Computed values

We ran rev-vdW-DF2 on adsorbed Sb atom (Sb_ad) on free-standing monolayer 1T-ZrSe2 (remark: depends on the cell's size; a carrier spreads over the cell; its spin or shape changed in this method; such values missed their lab check) and found that its trap level E_t − E_v (-/0) is 0.67 eV, its trap depth E_c − E_t (-/0) is -0.21 eV and its vacuum-referenced (0/-1) charge transition level is -5.09 eV.
When the reaction N-[C4H8O]* + Hf(MeCp)2Me(OMe) → N-Hf(MeCp)2(OMe)* + [C4H8O]Me* (Hf(MeCp)2Me(OMe) = methoxo(methyl)bis(methylcyclopentadienyl)hafnium) at a full inhibitor layer of butanal (bound by butanal → C4H8O*; 0.9 per nm²) on amorphous Si3N4 with 4.3 NH2 and 4.3 NH per nm² (1.16 nm² cell) is calculated with rev-vdW-DF2//r2SCAN+rVV10 (remark: not checked against measurements; a structure isn't fully relaxed; from a constrained structure, not a true saddle; its edge-sharing tetrahedra may be unusually reactive; one patch of a glass that a learned potential made; the slab has a lower form), the TS energy relative to separated reactants is 3.36 eV and the E_a from the adsorbed state is 4.34 eV.
We ran rev-vdW-DF2 on SiHN(CH3)2(a) → N(CH3)2(a) + SiH(a), NiSi(111), Ni/Si termination (remark: not checked against measurements) and found that its energy of reaction with all species adsorbed separately is -0.39 eV.
We ran HSE06 ΔSCF on r2SCAN+rVV10 geometries on a C atom (in C3H9Si; bonded to 3 H and Si; one of 3 alike) of the adsorbed product of the step O-H* + SiMe3(NMe2) → O-SiMe3* + HNMe2 on (2×1)-reconstructed Ge(100) surface with one Ge–OH and one Ge–H per dimer, all Ge–OH on the same side of the row (coverage 0.78 per nm²) (remark: its lab check passed, but had no case like this; the product may have lower forms) and found that its C 1s XPS peak position on a binding-energy scale zeroed at the adsorbate-free surface's vacuum level and calibrated with one measured line is 288.55 eV.